H2CdSiO4 (Pm) was studied in PBE (remark: doubtful: it includes the strain energy of another functional's geometry), where its energy of formation equals -1.51 eV per atom.